Computed values

r2SCAN+rVV10 predicts that the reaction Ge2H6(g) → GeH3* + GeH3* (dissociative adsorption) at the two atoms of one dimer (bare Ge and bare Ge) on Cl-terminated Ge(001)-(2×1) except at the reaction site (2.56 nm² cell) has a Ge-Ge distance at the transition state (a bond that the reaction forms, shorter of two) of 2.60 Å, a Ge-Ge distance at the transition state (a bond that the reaction forms, longer of two) of 2.70 Å, a TS bond length of the Ge–Ge bond that is cleaved of 2.70 Å and a lower bound on the imaginary mode frequency at the first-order saddle point of 142 cm-1. r2SCAN+rVV10 predicts that the reaction Ge2H6(g) → GeH3* + GeH3* (dissociative adsorption; the two halves go to facing atoms of two dimer rows) at whichever two nearby dimer atoms give the lowest path (bare Ge and bare Ge) on clean Si(001)-2×1, with its top three layers of Ge (2.36 nm² cell) has a Ge-Ge distance at the transition state (a bond that the reaction forms, shorter of two) of 2.72 Å, a Ge-Ge distance at the transition state (a bond that the reaction forms, longer of two) of 2.91 Å, a TS bond length of the Ge–Ge bond that is cleaved of 2.68 Å and a lower bound on the imaginary mode frequency at the first-order saddle point of 112 cm-1.